Computed values

[PET-OMat-S (machine-learned potential)] ZrNiCuZn (space group F-43m): compression modulus = 133 GPa
[DD-r²SCANH] Zn2Pb2SeS3 (space group Pm): calculated E_gap = 2.72 eV
[non-SCC DFTB (tight binding)] Si5C3 (space group I-42m), +3% [001] uniaxial strain: total energy per atom referenced to zero strain = 6.265 meV/atom, stress along the uniaxial loading direction (positive for tension) = 4.494 GPa
[r²SCAN+D3(BJ)] SnPt3Te8 (space group C2/m): near-Fermi-level density of states (DOS, window half-width ≈ 0.4 eV) = 0.329 states/eV per atom
[GGA-PBEsol] TiCuAl6 (space group Fm-3m) (remark: without LO-TO splitting): highest optical phonon frequency at Γ = 387 cm^-1
[HSE] CsIrTe2 (space group P63/mmc): E_form = -0.67 eV atom⁻¹
[HSE] Mg4HgSTe4 (space group R3m), constrained to the Cd4HgSTe4 lattice: calculated E_g^dir = 1.346 eV
[optB86b-vdW] Cd4SSe2Te (space group Pmm2): hole eff. mass (directional harmonic avg.) = 0.137 m_e
[r²SCAN] Ti4Si2CN (space group P-3m1): near-Fermi-level density of states (DOS, window half-width ≈ 0.2 eV) = 0.374 states/eV per atom
[BLYP] PdAuPtSn2 (space group P3m1): average volume per atom = 21.9 Å^3/atom
[GGA-PBEsol] Ni3In2Ge (space group P6/mmm), -2.4% (11-20) biaxial strain, out-of-plane dimension fixed: lowest zone-centre optic mode frequency (negative when imaginary) = 19.30 cm^-1
[HSE] Pb2Sn2SeTe3 (space group R3m), +1% biaxial strain in the (0001) plane, other dimensions held: calculated E_gap = 0.74 eV
[PET-OMat-S (machine-learned potential)] SrAuIn2Ge (space group I4mm): elastic tensor component C44 = 23.47 GPa, ν (Hill average) = 0.306, v_L (polycrystal) = 3.272 km/s, polycrystalline transverse sound velocity = 1.729 km/s, Debye temperature from elastic constants = 195.9 K
[GGA-PBEsol] La3CuN (space group P4/mmm): average volume per atom = 22.6 Å^3/atom
[HSE03] Ni2Ga2Sn (space group P-3m1), -4.5% (0001) biaxial strain, out-of-plane dimension fixed: near-Fermi-level density of states (DOS, window half-width ≈ 0.2 eV) = 0.190 states/eV per atom, total energy per atom referenced to zero strain = 60.56 meV/atom, mean in-plane stress (negative in compression) = -16.25 GPa
[GGA-PBEsol] MnGa (space group P213), under 10 GPa: net magnetic moment μ = 0.84 μB/atom